cubic NdAgCs2Cl6 (Fm-3m), (111) surface plane; r²SCAN+rVV10; surface energy per unit area 0.3 J/m²
BaCaH4 (P4/nmm), (001) surface; r2SCAN; surface energy per unit area 0.3 J/m²
cubic Zr3N4, (211) surface plane; r2SCAN (remark: may be polar); surface energy per unit area 2.1 J/m²
WTeO6 (R-3), (11-20) surface; r2SCAN; surface energy per unit area 1.2 J/m²
monoclinic Ti7PdSi16O48 (P2), (110) surface plane; r2SCAN; surface energy per unit area 0.8 J/m²
rhombohedral Os5Ti4Ge (R-3m), (11-20) surface plane; r2SCAN; surface energy per unit area 2.9 J/m²
monoclinic CdCu16Sr7Si8Se32 (C2), (121) surface plane; r2SCAN; surface energy per unit area 0.3 J/m²
Ca15Hf2Ti13Tc2O48 (P1), (20-1) surface; r2SCAN; surface energy per unit area 1.2 J/m²